compound; symmetry; functional; phonon contribution to the Helmholtz free energy (T = 50 K) [meV/atom]; phonon contribution to the Helmholtz free energy (T = 100 K) [meV/atom]; phonon contribution to the Helmholtz free energy (T = 200 K) [meV/atom]; phonon contribution to the Helmholtz free energy (T = 298 K) [meV/atom]; phonon contribution to the Helmholtz free energy (T = 600 K) [meV/atom]; phonon contribution to the Helmholtz free energy (T = 1000 K) [meV/atom]
Zr5Sb3S; P6_3/mcm, no. 193; r2SCAN meta-GGA; 29; 25; 5; -26; -163; -405